{"formula": "post-perovskite Fe₂O₃", "case": "(010) in-plane biaxial strain of -2.4%", "xc": "PBEsol", "remark": "doubtful", "energy relative to the unstrained cell [meV/atom]": 11.59, "mean in-plane stress, positive in tension [GPa]": -9.131}
{"formula": "Co₃Pd₅", "sg": "P4/mmm", "case": "(001) in-plane biaxial strain of +3%", "xc": "LDA", "energy relative to the unstrained cell [meV/atom]": 17.26, "mean in-plane stress, positive in tension [GPa]": 6.405}
{"formula": "TiW2Mo4Al", "sg": "R-3m", "case": "R-3m order with 100% unlike pairs", "xc": "EAM (force field)", "volume [Å³/atom]": 16.3}
{"formula": "RbLi2SbCl6", "sg": "R-3", "xc": "HSE06", "mean electron effective mass [m_e]": 1.00}
{"formula": "C₄H₄O₂", "sg": "P2₁", "case": "1.5 GPa", "xc": "HSE06+D3", "mean electron effective mass [m_e]": 1.59}
{"formula": "Fe₃Ir₂PdNi₆", "sg": "Pmm2", "case": "in the Fe₃Co₂PdNi₆ lattice", "xc": "r2SCAN", "density of states within about 0.4 eV of the Fermi level [states/eV per atom]": 0.681, "spin polarisation near the Fermi level [%]": -28.02, "largest spin moment on one atom [μB]": 3.125}
{"formula": "Cs2Ag2HfSe4", "sg": "C222", "xc": "r2SCAN", "hole mass (harmonic mean over directions) [m_e]": 0.805, "shear modulus (Hill average) [GPa]": 12.78, "Young's modulus (Hill average) [GPa]": 32.29, "Poisson's ratio (Hill average)": 0.263, "longitudinal speed of sound in a polycrystal [km/s]": 2.667}
{"formula": "SrAg2S2", "sg": "I4/mmm", "xc": "PET-OMAD-S (machine-learned potential)", "formation energy [eV/atom]": -0.84}
{"formula": "Co₂PtNi₃", "sg": "P3m1", "case": "(0001) in-plane biaxial strain of -1.2%", "xc": "AM05", "net magnetic moment [μB/atom]": 0.93}
{"formula": "InSbS₂", "sg": "P4/mmm", "xc": "PBEsol", "remark": "without LO-TO splitting", "highest zone-center phonon frequency [cm-1]": 209}
{"formula": "La6Co2Ni", "sg": "P-31m", "xc": "SevenNet-0 (machine-learned potential)", "remark": "doubtful: it relaxed to a cell whose proportions differ from the given one's by over 8%", "lowest optical phonon at the zone centre (negative if imaginary) [cm⁻¹]": -31.63}
{"formula": "MgMoF6", "sg": "P-31c", "case": "+1.6% biaxial strain in the (0001) plane, other dimensions held", "xc": "r2SCAN", "largest spin moment on one atom [μB]": 1.291, "energy relative to the unstrained cell [meV/atom]": 1.349, "mean in-plane stress, positive in tension [GPa]": 1.016}